Q: What does LAK on r2SCAN geometries give for an O atom (bonded to 3 In, 1 Ga and 1 Zn; to 2 In, 1 Ga and 1 Zn without the defect; 3.92 Å from the defect) at interstitial H (charge -1; as a hydroxyl; nearest metals Zn at 2.6 Å, Ga at 2.7 Å, In at 2.7 Å, Zn at 2.8 Å and Ga at 2.8 Å) in a-InGaZnO4 (remark: such values missed their lab check; a learned potential made the glass; metals trap two of the electrons, and in HSE06 such forms are almost never as stable as charge +1)?
A: The C_Q (e²qQ/h) of ¹⁷O is -2.75 MHz.